First-principles data

Task: estimate the DFT (r2SCAN) result for MnP-type palladium monogermanide (space group Pnma).
Answer: near-Fermi-level density of states (DOS, window half-width ≈ 0.2 eV) 0.237 states/eV per atom

In experiments on unstrained SrTa2O6 (orthorhombic, Pnma), the band gap is 4.4 eV.
Q: What does DFT (LDA) give for SrTa2O6 (space group P4/mmm) (+2% biaxial strain in the (001) plane)?
A: The computed electronic band gap is 1.90 eV.